formula, symmetry, system, functional, remark, result
gaseous RhCp(PF3), -, name: (cyclopentadienyl)(trifluorophosphine)rhodium, G0W0@ωB97X-D3(BJ)//ωB97X-D3(BJ), not checked against measurements; a ground state's spin is unsure, "binding energy of occupied level 7, counted from the highest, with levels of like energy grouped 12.6 eV; binding energy of occupied level 8, counted from the highest, with levels of like energy grouped 13.5 eV; binding energy of occupied level 9, counted from the highest, with levels of like energy grouped 14.0 eV; binding energy of occupied level 10, counted from the highest, with levels of like energy grouped 14.5 eV; binding energy of occupied level 11, counted from the highest, with levels of like energy grouped 15.2 eV; binding energy of occupied level 12, counted from the highest, with levels of like energy grouped 15.7 eV"
h-BN, P63/mmc, "C on N's site next to C on N's site, at the measured lattice, charge -1, spin 1/2, about C2v symmetry, nucleus: B with 2 N at 1.45 to 1.46 Å and 1 C at 1.48 Å, 1.48 Å from the atom with the most spin, mean of 2 alike", DFT-HSE06, in a test radical the isotropic part was over 25% off the all-electron value, isotropic hyperfine parameter a for ¹¹B -10.6 MHz; ¹¹B anisotropic hyperfine constant b (A∥ = a + 2b) -1.90 MHz
wurtzite AlN with 4.17% Fe on the cation sublattice, -, "stress-free, one quasi-random Al46Fe2N48 cell, lowest unconstrained path found for polarization reversal in 48 formula units", DFT-r2SCAN, not checked against measurements, ferroelectric switching energy barrier 89.2 meV per formula unit
added Ru atom in a-La2Hf2O7, -, "charge +1, Fermi level at mid-gap, mean over cells' lowest sites", PBEsol on r2SCAN geometries, not checked against measurements; a learned potential made the glass; the glass settled further in some cells, E_sol (ref. bulk Ru) 2.88 eV; solution energy (atomic Ru reference) -4.89 eV
"hydroxylated anatase TiO2(001), OH_t density = 4.7 nm⁻² (t = terminal)", -, "reaction O-H* + AlMe2(OiPr) → O-AlMe(OiPr)* + CH4 (first ligand exchange), 1.28 nm² cell", transition-state theory on HSE06-D3(BJ)//r2SCAN+rVV10, r2SCAN+rVV10 missed its lab check on barriers; a barrierless path may exist, common logarithm of the rate constant in s⁻¹ for the adsorbed reactant to cross the barrier at 100 °C 3.6; common logarithm of the rate constant in s⁻¹ for the adsorbed reactant to cross the barrier at 200 °C 5.5; common logarithm of the rate constant in s⁻¹ for the adsorbed reactant to cross the barrier at 300 °C 6.7; common logarithm of the rate constant in s⁻¹ for the adsorbed reactant to cross the barrier at 400 °C 7.6
N_O point defect close to the interface of amorphous Al2O3 on amorphous InGaZn4O7, -, "2.2 Å into the amorphous InGaZn4O7 from interface 1, at a site bonded to 4 Zn", DFT-r2SCAN, one site in one model; a metastable level in HSE06; the glass itself may hold the carrier; the same calculation in HSE06 missed its lab check, "E(+1/0) − EV, with EV of amorphous InGaZn4O7 0.07 eV"
"O2(ad) → 2 O(ad) on the Me-amd-precovered Ru(10-15) surface, 2.4 Me-amd per nm²", -, "1.69 nm² cell, Me-amd: N,N'-dimethylacetamidinate", harmonic transition-state theory on optB88-vdW//rev-vdW-DF2, the same calculation in rev-vdW-DF2 missed its lab check on clean surfaces' barriers; any barrier to entering the layer is left out, "log10 of the reactive uptake coefficient at 300 °C, excluding site blocking by the layer 0.0"
Ni2Al3, P-3m1, "Cd-for-Al substitution (CdAl), the lowest of the inequivalent sites", DFT-r2SCAN, not checked against measurements, "Cd impurity formation energy, referenced to bulk Cd and bulk Al 1.56 eV"